DFT results

Task: estimate the r²SCAN result for Zn3WO5 [P3].
Answer: calculated density 7.44 g/cm3, decomposition energy ΔEd (compound minus competing phases) 112 meV per atom and cohesive energy per atom 4.65 eV atom⁻¹

Q: What does r²SCAN give for SrLa2ZnO5 [P4/mmm]?
A: The enthalpy of formation is -2.78 eV atom⁻¹.

Task: estimate the r2SCAN+rVV10 result for PbTiO4 [P2_1/c].
Answer: calculated density 7.37 g/cm3, decomposition energy ΔEd (compound minus competing phases) 62 meV per atom and cohesive energy per atom 5.38 eV atom⁻¹

Task: estimate the r2SCAN+U+rVV10 result for FeTaO4 (iron orthotantalate) [P2_1/c].
Answer: elastic shear modulus 54 GPa and Young's modulus of elasticity 131 GPa